First-principles data

At the r2SCAN+SOC level, a (100)-oriented surface of V-Mo compound V₅Mo₂ in C2/m (4.5 Å thick film) shows a density of states within about 0.2 eV of the Fermi level of 1.217 states/eV per atom.
At the hybrid DFT (HSE06) level, a (010)-oriented surface of La-Co-Ga compound LaCo₂Ga₅ in Immm (17.1 Å thick film) shows a theoretical band gap of 0.0 eV.
According to GW (G₀W₀@PBEsol), MgMoN2 in P63/mmc has a theoretical widest gap near the Fermi level of 1.343 eV and a theoretical gap between filled and empty levels of 1.343 eV.
At the hybrid DFT (HSE06) level, Te substituting for Se (next to 4 Zn) in CdZn7S6Se2 in P1 (1 in 4) shows a substitution energy of 0.9 eV.
According to DFT (PBEsol), the tantalum molybdenum niobium carbide Ta₉MoNb₂C₆ in P3m1 (dopants on mutually distant sites) (remark: doubtful: the reference from which the result counts may be unsound) has an interaction energy of the pair (negative for attraction) of 0.030 eV.
At the HSE06+D3 level, a sheet of Ca2In2S5 in P-3m1 (1 layer) shows a mean distance to the nearest neighbour of 2.544 Å, a height between the outermost atoms of 13.15 Å and a lattice constant a of 4.009 Å.
According to DFT (PBEsol), the Ca-Pb compound CaPb in P4/mmm has a density of states within about 0.2 eV of the Fermi level of 0.381 states/eV per atom.
According to hybrid DFT (HSE06), a neutral Mg monovacancy (V_{Mg}) in Mg-Zr-Al compound MgZr₂Al in I4/mmm (32-atom supercell, referenced to the pure elements) (remark: doubtful: it includes the strain energy of another functional's geometry) has a defect formation energy of 1.8 eV.
According to DFT (r2SCAN), Bi4MoWO12 in C2 has a density of 8.612 g/cm³, a mean distance to the nearest neighbour of 1.982 Å, a lattice constant a of 16.46 Å, a lattice constant b of 5.542 Å, a lattice constant c of 5.528 Å and a β of the conventional cell of 90.11 °.
At the PBEsol+SOC level, the calcium silver sulfide CaAg₂S₂ in P3̄m1 shows a mean electron mass of 0.14 electron masses.
According to DFT (r2SCAN), a (001)-oriented surface of cobalt silicide Co₃Si in Cmcm (10.9 Å thick film) has a work function of 4.8 eV.
According to DFT (r2SCAN), substitutional Sc on the Ca site (Sc_{Ca}) in calcium copper fluoride CaCuF₅ in C2/c (substituted fraction x = 1/4) (remark: not the ground state) has a substitution energy of -3.5 eV.
At the DFT (PBEsol) level, the (010) surface of AgCuNiSn in P21/m (8.6 Å film) shows a surface energy of 1.1 J/m².
According to HLE17, the (110) surface of SrAuAs in I41md (7.7 Å film) has an ionization potential of 4.6 eV.
At the DFT (LDA) level, a neutral Cl vacancy in cubic CsCdCl3 in Pm-3m (35-atom cell, from the pure elements) (remark: doubtful: it includes the strain energy of another functional's geometry) shows a defect formation energy of 2.5 eV.
According to DFT (PBEsol), the Mn-Pd-Zn compound MnPd₄Zn₃ in Pmmm has a net moment of 0.6 μB per atom.
At the DFT (r2SCAN) level, a neutral Zn monovacancy (v_{Zn}) in V-Pd-Zn compound VPd₂Zn in P4/mmm (supercell size: 32 atoms) shows a density of states within about 0.4 eV of the Fermi level of 0.679 states/eV per atom.
According to DFT (PBEsol), a neutral Cu vacancy in TaPdCu4 in F-43m (24-atom cell, from the pure elements) has a defect formation energy of 1.0 eV.
According to DFT (PBEsol), Mn2Rh4AlSi in P4/mmm has a density of 9.149 g/cm³, a mean distance to the nearest neighbour of 2.560 Å, a mean distance from Al to its 8 nearest neighbours of 2.593 Å and a mean distance from Si to its 8 nearest neighbours of 2.550 Å.
According to DFT (PBEsol), Ga substituting for Co (next to 4 Co, 4 Pd and 4 Pt) in Co4Pt3Pd in P4/mmm (12.5% Ga) has a density of states within about 0.4 eV of the Fermi level of 1.158 states/eV per atom, a spin polarisation near the Fermi level of -58.34 %, a net spin moment of the cell of 15.13 μB and a largest spin moment on one atom of 1.923 μB.
At the hybrid DFT (HSE06) level, P substituting for Te (site 3 of 7) in Cd7ZnSeTe7 in Cm (1 in 21) (remark: doubtful: it includes the strain energy of another functional's geometry) shows a substitution energy of 2.1 eV.
According to hybrid DFT (HSE06), the (11-20) surface of KNaCu2Te2 in P-3m1 (6.6 Å film) has a surface energy of 0.4 J/m².
At the r2SCAN+D4 level, the (010) surface of CsRbHOCl in Cm (6.5 Å film) shows an electron affinity of 1.4 eV.
At the hybrid DFT (HSE06) level, Heusler MnCu₂In (110) (8.6 Å thick film) (remark: doubtful: it includes the strain energy of another functional's geometry) shows a surface energy of 1.1 J/m².
According to DFT (PBEsol), potassium hexabromoiridate(IV) (K₂IrBr₆) in C2/m has a density of states within about 0.4 eV of the Fermi level of 0.690 states/eV per atom, a spin polarisation near the Fermi level of -18.49 % and a largest spin moment on one atom of 0.423 μB.
According to hybrid DFT (HSE06), a neutral C monovacancy (V_{C}) (next to 3 Mo and 3 Ta) in tantalum niobium molybdenum carbide TaNbMo₂C₂ in P3m1 (24-atom supercell, referenced to the pure elements) (remark: doubtful: it includes the strain energy of another functional's geometry) has a defect formation energy of 2.8 eV.
According to DFT (PBEsol), γ-lithium iron(III) oxide in I4₁/amd has a net moment of 0.7 μB per atom.
At the HSEsol level, CrTiCN in P4mm shows a density of states within about 0.2 eV of the Fermi level of 0.207 states/eV per atom, a spin polarisation near the Fermi level of 33.15 % and a largest spin moment on one atom of 2.466 μB.
According to hybrid DFT (HSE06), a (110)-oriented surface of Ti-Mo-Ni compound Ti₃MoNi₂ in P4/mmm (6.6 Å thick film) (remark: doubtful: it includes the strain energy of another functional's geometry) has a surface energy of 2.2 J/m².
At the MACE-MPA-0 (machine-learned potential) level, substitutional Zr on the La site (Zr_{La}) in lanthanum iridium cobalt silicide La₂Ir₃CoSi₄ in P4̄m2 (substituted fraction x = 1/6) shows a substitution energy of 0.7 eV.
At the hybrid DFT (HSE06) level, Ba₂CuO₂F₂ in I4/mmm shows a density of states within about 0.4 eV of the Fermi level of 0.091 states/eV per atom.
According to DFT (LDA), a (100)-oriented surface of Ca-Rh-Zn compound Ca₄Rh₂Zn₃ in C2/m (14.5 Å thick film) has a work function of 1.4 eV.